wurtzite-phase CdSe (P6_3mc) with an Br concentration of 2.4×10²⁰ cm⁻³ (1.39% of the Se sites) (neutral dopants in a periodic supercell, lattice constants fixed at the undoped r2SCAN+rVV10 values, without SOC) was studied in DFT-r2SCAN (remark: the same calculation in HSE06 missed its lab check), where its theoretical band-gap change ΔEg for jellium electron doping of the pure host to the same carrier concentration equals -0.007 eV, its optical band gap widening (undoped host, same electron concentration, jellium background) equals 0.900 eV, its electron optical effective mass (undoped host, same electron concentration, jellium background) equals 0.260 mₑ and its unscreened ħω_p (undoped host, same electron count, jellium background) equals 1.14 eV.
the gas-phase protolysis Pt(MeCp)(CH3)(OH)2 + H2O → Pt(MeCp)(OH)3 + CH4 was studied in transition-state theory with Eckart tunneling on PBE0-D3(BJ)//ωB97X-D3(BJ) (remark: the same calculation in ωB97M-V missed its lab check on rates), where its log₁₀ of the second-order rate constant (cm³ molecule⁻¹ s⁻¹) in the infinite-pressure limit at 100 °C equals -40.6, its log₁₀ of the second-order rate constant (cm³ molecule⁻¹ s⁻¹) in the infinite-pressure limit at 200 °C equals -35.1, its log₁₀ of the second-order rate constant (cm³ molecule⁻¹ s⁻¹) in the infinite-pressure limit at 300 °C equals -31.4 and its log₁₀ of the second-order rate constant (cm³ molecule⁻¹ s⁻¹) in the infinite-pressure limit at 400 °C equals -28.7.
Molybdenum at the indium position (MoIn) in InAl3As4 [P-43m] (chemically ordered alloy) was studied in DD-RSH-CAM, where its highest thermodynamically stable charge state equals 1 e and its minimum stable charge state equals -1 e.
The band of the symmetric S-O stretch of O bonded to Hf and S (mixed with the skeletal bend at S bonded to C and three O; one mode per cell) at the reacting site after the step OH* + MeSO3H → O3SMe* + H2O on hydroxylated monoclinic HfO2(-111), with 2.3 terminal OH and 2.3 bridging OH per nm² (1.3 nm² cell) was studied in rev-vdW-DF2 (remark: not checked against measurements; the product may have lower forms), where its integrated IR absorption intensity per cell, polarised along the surface normal equals 170 km/mol.